Computed values

reactant complex of the gas-phase ligand exchange RuOF4 + SiH3N(CH3)2 → RuO(N(CH3)2)F3 + SiH3F, in the singlet electronic state by PW6B95-D3(BJ)//ωB97X-D3(BJ) (remark: not checked against measurements) => enthalpy change from the free reactants at 298 K -97.2 kJ/mol
gas-phase dissociative ionization e⁻ + Ir(acac)(CO)2 → Ir(acac)(CO) + CO⁺ + 2 e⁻, acac: acetylacetonato by PBE0-D3(BJ)//ωB97X-D3(BJ) (remark: not checked against measurements) => thermodynamic threshold energy at 0 K 17.10 eV